Simulation summary

Calculations on a neutral B interstitial in CrPd14Ag (P4/mmm) (32-atom cell, from the pure elements) with DFT (PBEsol) yield a ΔE$_{f}$ of -1.0 eV.